Compound  Case  Method  Remark  Number of mobile holes per impurity atom
GaAlAs2 (P-4m2) with Cd on 3.12% of the Ga sites (3.4×10²⁰ cm⁻³)  ordered alloy, periodic array of neutral dopants, at the undoped r2SCAN lattice, no spin-orbit coupling  r2SCAN meta-GGA  not checked against measurements  1